Computed values

crystal, symmetry, theory, remark, result
Fm-3m Au(110)/Pm-3m CsCl(110), -, r²SCAN+rVV10, this method failed a lab check: work of separation, interface separation energy 0.611 J/m²
film of Pnma GeSe(100) on Pnma SnS(100), -, r²SCAN+rVV10 with HSE06 band edges, -, barrier height for holes going from GeSe to SnS -0.184 eV; barrier height for electrons going from SnS to GeSe -0.0806 eV
TaWCo6, P-6m2, DFT (PBEsol), -, net spin moment 0.0 μB per atom
Fm-3m LiF(100)/Fd-3m C(100), -, r²SCAN+rVV10, -, minimum distance across the interface d_min 2.42 Å
1L-In2Se3-oct/1L-WSSe, -, HSE06 with r²SCAN's spin-orbit shift, "unreliable, as it has next to no gap", calculated Eg(WSSe) 1.90 eV; calculated Eg(In2Se3-oct) 1.50 eV
V(110) coating on Al-terminated 211 MAX-structured V2AlC(0001), -, r²SCAN+rVV10, -, work of interfacial separation per unit area 4.50 J/m²; work of adhesion (lesser of the work of separation and twice the metal surface energy) 4.50 J/m²; contact angle 57.4 °; equilibrium interface separation deq 2.23 Å
I-42d AgGaS2(101)/Pm-3m SrZrO3(100), -, r²SCAN+rVV10, -, interface separation energy 1.20 J/m²; minimum distance across the interface d_min 1.86 Å; interface dipole potential step ΔV 2.30 eV
film of Fm-3m NaCl(100) on Fd-3m MgSc2S4(100), -, r²SCAN+rVV10 with HSE06 band edges, -, barrier height for holes going from NaCl to MgSc2S4 -1.52 eV; barrier height for electrons going from MgSc2S4 to NaCl 2.56 eV
film of C2/m Ga2O3(100) on Pnma Mg2SiO4(100), -, r²SCAN+rVV10 with HSE06 band edges, -, barrier height for holes going from Ga2O3 to Mg2SiO4 -0.121 eV; barrier height for electrons going from Mg2SiO4 to Ga2O3 -2.73 eV
P-4m2 InGaP2(100) [zincblende (110)] on P-4m2 AlInP2(100) [zincblende (110)], -, r²SCAN+rVV10 with HSE06 band edges, -, barrier height for holes going from InGaP2 to AlInP2 0.292 eV; barrier height for electrons going from AlInP2 to InGaP2 -0.115 eV
Cu2DySi2, I4/mmm, DFT (r2SCAN), -, E_form -0.6 eV per atom
P63/mmc Ta2AlC(0001)/P63/mmc GaS(0001) interface, -, r²SCAN+rVV10 with HSE06 band edges, this method failed a lab check: a barrier's change between two metals on one substrate, n-SBH 1.56 eV; p-SBH 0.720 eV
I4/mmm La2BiO2(103)/Fm-3m Rb2S(111), -, r²SCAN+rVV10, -, minimum distance across the interface d_min 2.69 Å; interface dipole potential step ΔV 2.56 eV
SnNiHf10Sb4, I422, DFT (r2SCAN), -, G-modulus 61 GPa; E 159 GPa
Pmmn Cu3Ge(001) on R-3m MgCN2(01-12), -, r²SCAN+rVV10 with HSE06 band edges, this method failed a lab check: a barrier's change between two metals on one substrate, n-SBH 2.61 eV; p-SBH 2.42 eV
film of P63/mmc InGaO3(11-20) on I-42m Cu2CdGeSe4(001), -, r²SCAN+rVV10 with HSE06 band edges, -, barrier height for holes going from InGaO3 to Cu2CdGeSe4 -1.99 eV; barrier height for electrons going from Cu2CdGeSe4 to InGaO3 0.476 eV